Computed values

| compound | space group | case | method | remark | result |
|---|---|---|---|---|---|
| NH₃-assisted hydrolysis of the Si–H bond of the silicon cluster model Si(SiH₃)₂(OH)-H in aqueous solution | - | microsolvated by 3 extra waters, 1 mol/L etchant, associative route | LC-ωPBE-D3(BJ)/SMD//B3LYP-D4 | this method missed its lab check; rough, as its top isn't a saddle | ΔG‡(25 °C, largest rise from reactants or any earlier minimum) 73.2 kJ/mol; log10 k (Eyring, per bond, k in s⁻¹, 25 °C, 1 M etchant) 0.0 |
| monoclinic HfO₂ | P2₁/c | Sn_Hf–Ca_Hf pair, charge -1, spin 1/2, about C1 symmetry, nucleus: Ca with 7 O at 2.19 to 2.44 Å, part of the defect, 2.44 Å from the atom with the most spin | PBEsol on HSE06 geometries | this charge is never the stable one | CQ(⁴³Ca) -4.19 MHz; Voronoi spin population of the atom 0.011 electrons |
| surface reaction cyclo[CH₂CH₂CH₂CH₂CH₂CH₂CHCH](ads) → cyclo[CH₂CH₂CH₂CHCH₂CH₂CHCH](ads) + H(ads) on Rh(100) | - | - | rev-vdW-DF2 | not checked against measurements | ΔEr (each adsorbed species calculated separately) 0.10 eV |
| beta-Ga₂O₃ | - | Li_Ga–F_O pair, spin-3/2 complex with net charge +2 and nearly Cs symmetry, on the gallium and oxygen sites with 4 O and 4 Ga neighbors at mean distances of 1.84 and 2.01 Å respectively | r²SCAN on HSE06 geometries | the ground state is unsure | net spin magnetization summed over all F sites 0.00 electrons; net spin magnetization summed over all Ga sites -0.06 electrons; net spin magnetization summed over all Li sites -0.01 electrons; net spin magnetization summed over all O sites 3.07 electrons |
| the gas-phase dissociative electron attachment e⁻ + VCl3(NHtBu) → VCl3 + NHtBu⁻ | - | - | r²SCAN-D4//ωB97X-D3(BJ) | not checked against measurements | thermochemical threshold at 0 K 2.50 eV |
| Ge | - | V_Ge–P_Ge pair, at the measured lattice, charge -2, spin 1/2, about Cs symmetry, nucleus: Ge with 4 Ge at 2.45 to 2.46 Å, 4.29 Å from the atom with the most spin, mean of 2 alike | DFT-HSE06 | probably depends on the cell's size; sensitive to the k-mesh | Voronoi spin population of the atom 0.020 electrons; l = 0 projected spin population in the atom's PAW sphere 0.002 electrons; integrated p spin density inside the atomic PAW sphere 0.011 electrons |
| regular Si–Si bond with a single additional F atom, near the SiO₂/unstrained Si₀.₂₅Ge₀.₇₅(001) interface | - | located in Si₀.₂₅Ge₀.₇₅, interface 2 at a distance of 0.7 Å | DFT-HSE06 | one site in one model | spin-only total magnetic moment of the supercell, charge state 0 1 μB; distance from the F atom to its nearest bonded neighbor, Si, in the 0 charge state 1.623 Å; IAO partial charge on F (charge state 0) -0.55 e; largest local magnetic moment by Hirshfeld analysis, on Si, charge state 0 0.50 μB |
| near-interfacial O_i defect in an a-Al₂O₃/a-InGaZnO₄ stack | - | 1.5 Å into the amorphous InGaZnO4 from interface 2, bonded to 1 In + 2 O at charge +2, bonded to 1 Al + 1 Ga + 1 In + 1 Zn at charge -2 | DFT-HSE06 | one site in one model; its depth differs with its charge; this method missed its lab check | effective correlation energy U for defect charge q = 0 0.39 eV |
| β-Si₃N₄(0001) functionalized with 6.0 NH₂ and 6.0 NH per square nanometer | - | reaction N-H* + B(NMe2)3 → N-B(NMe2)2* + HNMe2 (first ligand exchange), in-plane supercell area of 1.50 nm² | r²SCAN+rVV10 | - | TS bond length of the new H-N bond 1.31 Å; TS bond length of the new B-N bond 1.68 Å; TS bond length of the scissile N-H bond 1.30 Å; TS bond length of the scissile B-N bond 1.65 Å; lower limit for the imaginary reaction-coordinate frequency of the activated complex 1332 cm-1 |
| HfS2 (P-3m1) with Ta on 2.08% of the Hf sites (3.1×10²⁰ cm⁻³) | - | bulk layered crystal, periodic array of neutral dopants, at the undoped r2SCAN+rVV10 lattice, no spin-orbit coupling | TASK on r²SCAN+rVV10 geometries | not checked against measurements | Ta-projected weight of the conduction-band edge 11 %; exchange splitting of the conduction band minimum (minority minus majority spin) 0.043 eV |
| Br-modified Al(110) (8.9 Br nm⁻² added to the bare surface) | - | recoil ejection of AlBr2 from the surface, AlBr₂ with 2 Al-Br bonds to the surface given 2.983 eV of translational energy straight out along the normal, its Al starting 1.16 Å under the highest atom, single run in a 0.90 nm² cell at 0 K | r²SCAN molecular dynamics | - | potential energy gain after 31.23 fs 0.51 eV; potential energy gain after 66.3 fs 1.11 eV; potential energy gain after 128.63 fs 1.79 eV |
| loss of one H atom from adsorbed CH₃CC to the surface, forming CH₂CC* and H*, on Al-terminated Ni₂Al₃(101̄1) | - | - | optB88-vdW//rev-vdW-DF2 | not checked against measurements | ΔEr (each adsorbed species calculated separately) -0.13 eV |